Calculated properties

optB88-vdW predicts that B2 IrAl [Pm-3m] (+1.5% biaxial strain in the (111) plane, other dimensions held) (remark: doubtful) has a mean Fermi velocity of 3.524 10⁵ m/s.

r²SCAN predicts that L12 PtCu₃ (uniaxial [110] strain of +1.5%) (remark: doubtful) has a mean Fermi velocity of 5.620 10⁵ m/s.

GGA-PBEsol gives NaCl-type ytterbium arsenide a mean Fermi velocity of 1.835 10⁵ m/s.

MVS gives Ag₂NiAu [P4/mmm, #123] a mean Fermi velocity of 4.758 10⁵ m/s.